Calculated properties

According to DFT (PBEsol), Cu-site Sc (ScCu) in copper aluminate spinel (1 in 4) has a lattice constant a of 8.133 Å, a mean distance from the doped site to its 4 nearest neighbours of 1.963 Å and a change in volume per atom of 1.993 %.
According to DFT (r2SCAN), Cd substituting for In (site 1 of 2) in In2GaAlN4 in I-4 (12.5% Cd) has a lattice constant a of 4.745 Å, a lattice constant c of 9.307 Å, a mean distance from the doped site to its 4 nearest neighbours of 2.244 Å and a change in volume per atom of 0.370 %.